Computed values

| formula | system | method | remark | result |
|---|---|---|---|---|
| free pair of neutral germanium and mercury atoms | most stable electronic state found within the spin-unrestricted approach | scalar-relativistic r2SCAN | - | Nα − Nβ at R = 0.9 Å 0.00; Nα − Nβ at R = 1 Å 2; Nα − Nβ at R = 1.1 Å 2; Nα − Nβ at R = 1.2 Å 2; Nα − Nβ at R = 1.3 Å 2; Nα − Nβ at R = 1.4 Å 2 |
| free pair of neutral selenium and osmium atoms | most stable electronic state found within the spin-unrestricted approach | scalar-relativistic CCSD(T) | unlike r2SCAN's | Nα − Nβ at R = 1.8 Å 0.00 |